First-principles data

[HSE06 on r2SCAN geometries] amorphous In-Ga-Zn oxide (In:Ga:Zn = 1:1:2), H atom (neighbours Ga at 1.90 Å (which has 4 O), Zn at 2.02 Å (4 O), In at 2.05 Å (3 O); nearest O at 2.50 and 2.64 Å) at an O vacancy holding one H (charge 0; as H on metal; the missing O was bonded to 1 In, 1 Ga and 2 Zn; nearest metals In at 1.6 Å, Zn at 2.3 Å, Zn at 2.4 Å, Ga at 2.4 Å and Ga at 3.5 Å) (remark: not checked against measurements; a learned potential made the glass; this form is never the stable one in HSE06): one-third of the trace of the ¹H hyperfine tensor = 209 MHz, ¹H A-tensor principal value (smallest by absolute value) = 202 MHz, ¹H hyperfine coupling tensor principal component (intermediate in magnitude) = 205 MHz, principal ¹H hyperfine coupling constant of greatest magnitude = 219 MHz
[HSE06 on r2SCAN geometries] amorphous In-Ga oxide (In:Ga = 1:2), O atom (bonded to 2 In and 1 Ga; to 3 In and 1 Ga without the defect; 1.53 Å from the defect) at interstitial H (charge +1; as a hydroxyl; nearest metals Ga at 2.3 Å, In at 2.4 Å, In at 2.6 Å, Ga at 2.7 Å and In at 2.9 Å) (remark: such values missed their lab check; a learned potential made the glass): ¹⁷O quadrupolar coupling constant C_Q = 3.91 MHz